Simulation summary

Compound, Method, Conduction band offset ΔEc (positive if lower in Zn0.1875Cd0.8125Se) [eV], Valence band offset ΔEv (positive if lower in MgS0.1875Se0.8125) [eV], Theoretical band gap Eg of Zn0.1875Cd0.8125Se [eV], Theoretical band gap Eg of MgS0.1875Se0.8125 [eV]
Zn0.1875Cd0.8125Se/MgS0.1875Se0.8125 on InP(001), HSE06 + spin-orbit coupling, 1.20, 0.944, 1.46, 3.61